Simulation summary

WS<sub>2</sub> (P-6m2) | r²SCAN+rVV10 | splitting of the top two valence bands 0.14 eV